Formula	Space group	System	Method	Remark	Result
Mg5Cr7O16	C222_1	-	r2SCAN meta-GGA	-	modulus of rigidity 78 GPa; E 205 GPa
Fe2TiSi	F-43m	-	r2SCAN meta-GGA	-	largest site-resolved magnetic moment 2.64 μB; net magnetization 1.04 T; absolute DOS spin polarization at E_F 62 %; lowest energy among non-FM spin configurations, referenced to FM 9 meV per magnetic atom
Y2MgNiO6	P21/c	-	r2SCAN+U	-	density 5.56 g cm⁻³; signed distance to the hull of all other phases (positive above) 13 meV per atom
RbGa3O5	Pna2_1	H_i defect	r2SCAN, against HSE06's band edges	-	donor ionisation energy (E_C − E_D) 0.11 eV; acceptor transition level relative to the valence band maximum 3.87 eV; min(E_T − E_V, E_C − E_T) for the deepest defect level 0.11 eV; formation energy of interstitial H⁺ with the Fermi level at the valence band maximum (H2 gas reference) -2.49 eV
γ-Ir2Zn11	-	-	revTPSS	-	net magnetic moment μ 0.00 μB/atom
ZnBe4Se5	P2_1	(30-4) face	r2SCAN+rVV10	-	surface energy per unit area 0.61 J m⁻²
SbO(AsO4)	P21/c	-	r2SCAN+rVV10	-	electron density-of-states effective mass 0.36 m_e; density of states effective mass of holes m_dh 8.69 m_e; smallest splitting between the lowest and next conduction bands near the conduction band minimum 1.95 eV; smallest principal value of the conduction-band effective mass tensor 0.33 m_e; maximum directional electron effective mass 0.43 m_e; splitting between the spin-up and spin-down conduction band minima 0.00 eV
NbCoGa5	P4/mmm	-	r2SCAN meta-GGA	-	net magnetic moment μ 0.00 μB/atom
BeAl15Hf7VO40	P1	-	r2SCAN0	-	net magnetic moment μ 0.00 μB/atom
Mn4AlB5	Cmcm	-	r2SCAN meta-GGA	-	net magnetic moment μ 0.00 μB/atom
Li2HfWO6	R3	-	r2SCAN+U	-	modulus of rigidity 89 GPa; E 217 GPa
AgScBr4	Cmmm	-	HSEsol	-	net magnetic moment μ 0.00 μB/atom
CaTa2O6	Pbcn	-	HSE06 hybrid DFT	-	theoretical smallest direct gap 6.08 eV
Dy2NiSi6	Cmce	-	r2SCAN meta-GGA	-	K_0 116 GPa
Be2BPN4	I-4	-	DD-r2SCANH	-	difference between the lowest direct and fundamental band gaps (E_dir − E_g) in DD-r2SCANH 0.00 eV
La2CuGa3	P6/mmm	-	r2SCAN meta-GGA	-	V/N 23.3 Å³/atom
GaMo7Si15AsO48	P1	-	r2SCAN+U	the magnetic order is undecided	net magnetic moment μ 0.03 μB/atom
Ra2CeOsO6	Fm-3m	-	r2SCAN meta-GGA	-	density 9.37 g cm⁻³; signed distance to the hull of all other phases (positive above) -21 meV per atom; atomization energy per atom 5.87 eV/atom
RbAuTi2Nb2O10	P2_1/m	-	HSE06 hybrid DFT	-	theoretical smallest direct gap 3.69 eV
CsLiHfSe3	Cmcm	-	HSE06 hybrid DFT	-	theoretical smallest direct gap 1.94 eV; theoretical band-gap energy (incl. SOC) 1.76 eV
Hg3SeS2	Cc	-	r2SCAN+rVV10	-	K_0 59 GPa
Y12MgCo35B24	Cmmm	-	r2SCAN meta-GGA	the magnetic order is undecided	largest site-resolved magnetic moment 0.79 μB; net magnetization 0.06 T; absolute DOS spin polarization at E_F 11 %
NaCu3Ti4O12	Im-3	double counting: following, kelvin: 600	r2SCAN+DMFT at 600 K, paramagnetic	-	gap in the paramagnetic DMFT spectral function 0.0 eV
Cs2AgScF6	Fm-3m	-	r2SCAN+rVV10	-	electron effective mass 0.61 m_e